monoclinic MnGaF5 (space group C2/c) | r2SCAN+U | crystallographic density Dx 4.08 g/cm3 | energy relative to competing phases 10 meV atom⁻¹; vs experimental value: MnGaF5 (β, orthorhombic): density 4.12 g/cm³ (297 K)
rhombohedral BiMg2AlO6 (space group R3) | DFT (r2SCAN) | crystallographic density Dx 5.94 g/cm3 | cohesive energy per atom 4.96 eV atom⁻¹
α′-NaV2O5 | DFT (r2SCAN) | crystallographic density Dx 3.50 g/cm3 | cohesive energy per atom 5.64 eV atom⁻¹; vs experimental value: NaV2O5 (α', Pmn21): density 3.42 g/cm³ (directly measured density)
tetragonal La2ZnSb4 (space group P-4m2) | DFT-PBE | crystallographic density Dx 6.80 g/cm3 | energy relative to competing phases -44 meV atom⁻¹ | cohesive energy per atom 3.71 eV atom⁻¹ | DOS(EF) 0.39 per eV per atom